* gas-phase dissociation SiMe2(OSiMe3)2 → (CH3)2SiOSi(CH3)2OSi(CH3)3 + CH3, parent molecule: octamethyltrisiloxane: r2SCAN-D4//ωB97X-D3(BJ) (remark: not checked against measurements) bond cleavage energy at 0 K 3.67 eV
* gas-phase dissociation BMeF → BMe + F: r2SCAN-D4//ωB97X-D3(BJ) (remark: not checked against measurements) bond cleavage energy at 0 K 6.36 eV
* F atom loss from gaseous PF5 to form PF4: B2GP-PLYP-D3(BJ)//ωB97X-D3(BJ) (remark: not checked against measurements) bond cleavage energy at 0 K 5.51 eV
* H atom loss from gaseous MoHCl2 to form MoCl2: CCSD(T)//ωB97X-D3(BJ) (remark: not checked against measurements) bond cleavage energy at 0 K 2.46 eV
* gas-phase dissociation nPrNH2 → CH3CH2CH2NH + H, parent molecule: propylamine: B2GP-PLYP-D3(BJ)//ωB97X-D3(BJ) (remark: not checked against measurements) bond cleavage energy at 0 K 4.11 eV
* dissociation of gaseous Mo(CO)2(PH3) into Mo(CO)2 and PH3: ωB97M-V//ωB97X-D3(BJ) (remark: not checked against measurements; a ground state's spin is unsure) bond cleavage energy at 0 K 1.76 eV
* gas-phase dissociation GeMe → Ge + CH3: ωB97M-V//ωB97X-D3(BJ) (remark: not checked against measurements; an atom's spin-orbit lowering may be too small) bond cleavage energy at 0 K 2.61 eV
* gas-phase dissociation Hf(MeCp)(NMe2)3 → Hf(MeCp)(NMe2)2 + NMe2: PBE0-D3(BJ)//ωB97X-D3(BJ) (remark: not checked against measurements) bond cleavage energy at 0 K 3.73 eV
* Cl atom loss from gaseous SbCl4 to form SbCl3: CCSD(T)//ωB97X-D3(BJ) (remark: not checked against measurements) bond cleavage energy at 0 K 0.83 eV
* Cl atom loss from gaseous TaCl2Br to form TaClBr: ωB97M-V//ωB97X-D3(BJ) (remark: not checked against measurements; a ground state's spin is unsure) bond cleavage energy at 0 K 4.80 eV
* the gas-phase dissociation TiCl2Br → TiClBr + Cl: r2SCAN-D4//ωB97X-D3(BJ) (remark: not checked against measurements) bond cleavage energy at 0 K 4.67 eV
* gas-phase dissociation InH2(hmds) → InH(hmds) + H, hmds: bis(trimethylsilyl)amido: PBE0-D3(BJ)//ωB97X-D3(BJ) (remark: not checked against measurements) bond cleavage energy at 0 K 2.83 eV